Simulation summary

compound, system, functional, remark, ¹⁷O QCC (C_Q) [MHz]
"a-InGaZnO4 (low density, 4.75 g/cc)", "O atom (bonded to 1 Ga and 2 Zn; 2.88 Å from the defect) at an O vacancy holding one H (charge +1; as H on metal; the missing O was bonded to 2 In and 1 Ga; nearest metals Ga at 1.7 Å, In at 2.0 Å, In at 2.4 Å, Ga at 3.3 Å and Zn at 3.8 Å)", HSE06 on r²SCAN geometries, such values missed their lab check; a learned potential made the glass, 4.67